DFT results

tetragonal Nb3WMo4 intermetallic (P4/mmm, #123), neutral Nb vacancy (site 1 of 2), 32-site supercell / r2SCAN / electronic density of states near the Fermi level (within about 0.4 eV) 0.666 states/eV per atom
Ta3NbV2C6 (P4mm), neutral V vacancy (site 2 of 2), 48-atom cell / r2SCAN+SOC / electronic density of states near the Fermi level (within about 0.4 eV) 0.362 states/eV per atom
TaNb2Ir (P42/mmc) / LDA / electronic density of states near the Fermi level (within about 0.4 eV) 0.719 states/eV per atom
rhombohedral Hf2Mn3Fe intermetallic (R-3m, #166) / HSE06 (remark: doubtful: the average over energy may be far from the value at the Fermi level itself, and can even change the other way) / electronic density of states near the Fermi level (within about 0.4 eV) 0.435 states/eV per atom
orthorhombic PdPt5CoAl2 intermetallic (Fmm2, #42) / SOGGA / electronic density of states near the Fermi level (within about 0.4 eV) 0.779 states/eV per atom / spin polarization P close to the Fermi level -41.88 % / highest spin magnetic moment among all atomic sites 1.645 μB
rhombohedral Sr3SbO6 (R-3, #148), Ta atom occupying a Sr lattice site (site 1 of 2), 1/12 substitution / AM05 / electronic density of states near the Fermi level (within about 0.4 eV) 0.450 states/eV per atom
monoclinic Sc2Rh4ZnIn intermetallic (C2/m, #12) / SG4 / electronic density of states near the Fermi level (within about 0.4 eV) 0.370 states/eV per atom
Mg4Au3In (R-3m) / PBEsol / electronic density of states near the Fermi level (within about 0.4 eV) 0.290 states/eV per atom
cubic Ti6IrPd intermetallic (Pm-3, #200), neutral Pd vacancy, 32-site supercell / r2SCAN+SOC / electronic density of states near the Fermi level (within about 0.4 eV) 1.338 states/eV per atom
monoclinic Ga3AlN2As2 (Cm, #8), neutral As-on-Ga antisite (site 2 of 3), 32-site supercell / PBEsol / electronic density of states near the Fermi level (within about 0.4 eV) 0.125 states/eV per atom
rhombohedral platinum selenide Pt3Se4 (R-3m, #166), I atom occupying a Se lattice site (site 2 of 2), 1/16 substitution / HSE06 / electronic density of states near the Fermi level (within about 0.4 eV) 0.249 states/eV per atom
trigonal zirconium niobium tungsten nitride ZrNb2WN4 (P3m1, #156), Mo atom occupying a Nb lattice site (site 1 of 2), 1/8 substitution / r2SCAN+SOC / electronic density of states near the Fermi level (within about 0.4 eV) 0.295 states/eV per atom
monoclinic AuSb3Se3 (P2_1/m, #11), Sn atom occupying a Sb lattice site (next to 2 Au and 3 Se), 1/12 substitution / r2SCAN / electronic density of states near the Fermi level (within about 0.4 eV) 0.321 states/eV per atom
hexagonal Ta2AgAl3 intermetallic (P6_3/mmc, #194), neutral Ag vacancy, 36-site supercell / r2SCAN+SOC / electronic density of states near the Fermi level (within about 0.4 eV) 0.265 states/eV per atom
orthorhombic molybdenum cobalt silicide MoCoSi (Pnma, #62) / r2SCAN+rVV10 / electronic density of states near the Fermi level (within about 0.4 eV) 0.769 states/eV per atom
SrPtPd2As (C2/m), La substituting for Sr, 1 in 6 / PBEsol / electronic density of states near the Fermi level (within about 0.4 eV) 0.461 states/eV per atom